As on Ga's site near the interface of Al2O3 on cation-terminated In0.5Ga0.5As(001) (3.1 Å into the In0.5Ga0.5As from interface 1, the upper cation-terminated (001) face of In0.5Ga0.5As against Al2O3, at a site bonded to 4 As) was studied in DFT-r2SCAN (remark: one site in one model; one charge is only metastable; the defect moves or rebonds away from this site; the same calculation in HSE06 missed its lab check), where its trap energy E_T − E_V for the +1/0 transition, with respect to the In0.5Ga0.5As valence band equals 0.26 eV.